Simulation summary

DFT-r2SCAN predicts that BiTl3F6 (P2_1/c) has a shear modulus of 7 GPa and a Young's modulus of elasticity of 20 GPa.
DFT-r2SCAN predicts that Y2W3O12 (yttrium tungstate) (P-1) has a Debye average elastic wave velocity (vm) of 2.47 km s⁻¹, a maximum sound velocity over all directions of 5.29 km s⁻¹, a lowest elastic wave velocity along any direction of 1.67 km s⁻¹, a longitudinal acoustic impedance of the polycrystalline aggregate of 27.5 MRayl and a minimum lattice thermal conductivity at room temperature (Cahill model) of 0.79 W m-1 K-1.
DFT-r2SCAN predicts that Ti3BeB5 (R32) has a V/N of 8.9 Å³/atom.
Boltzmann equation in PET-MAD, on a structure that the potential relaxed and DFT didn't predicts that VPO5 (vanadium oxyphosphate) (P-4) (temperature: 300) has a directionally averaged lattice contribution to the thermal conductivity at room temperature (MLFF + BTE) of 3.82 W m-1 K-1, a κph at room temperature along the most thermally conductive direction, from the BTE using a machine learning potential (MLP) of 4.56 W m-1 K-1, a lattice thermal conductivity along the least conductive direction at room temperature (BTE, machine-learned potential) of 2.35 W m-1 K-1, a ratio of largest to smallest principal lattice thermal conductivity at room temperature from the phonon Boltzmann equation with a machine-learnt potential of 1.94, a directionally averaged lattice thermal conductivity κL of the isotopically pure crystal at room temperature from the phonon BTE with an ML potential of 3.82 W m-1 K-1 and an average phonon broadening relative to mode frequency at room temperature from the BTE with a machine-learning force field of 1.67 %.